Calculated properties

With MACE-MPA-0 (machine-learned potential), we obtain for IrMn2N [P-6m2] a lowest zone-centre optic mode frequency (negative when imaginary) of 125.6 cm-1.

With LDA, we obtain for a (100)-oriented Zn3Mg2S5 surface [Imm2] (thickness t = 5.8 Å) (remark: doubtful: it includes the strain energy of another functional's geometry) a surface energy σ of 0.71 J/m².

With HSE03, we obtain for a (110)-oriented Cu3Ag surface [P4/mmm] (thickness t = 9.5 Å) (remark: doubtful) an E_vac − E_F of 4.26 eV.

With r2SCAN, we obtain for an As substitutional on S in Li6S2Se [C2/m] (substituted fraction x = 1/8) a net μ_spin per cell of 0.999 μB and a highest spin moment of any atom of 0.335 μB.

With r2SCAN, we obtain for a Na substitutional on Ca (next to 4 Ca and 12 Pt) in InPt8Ca3 [Cm] (substituted fraction x = 1/9) a near-Fermi-level density of states (DOS, window half-width ≈ 0.4 eV) of 0.410 states/eV per atom.

With PBEsol, we obtain for the (100) surface of CaCuAl [Pnma] (7.0 Å film) (remark: doubtful) a near-Fermi-level density of states (DOS, window half-width ≈ 0.2 eV) of 0.480 states/eV per atom.

Calculations on Cu8TeSe3S4 [P1] with HSE06 (remark: doubtful: it includes the strain energy of another functional's geometry) yield a formation energy of -0.13 eV/atom.

With HSE06, we obtain for the (010) surface of Y6Zn5Al [Cmmm] (22.5 Å film) a calculated energy band gap of 0.00 eV.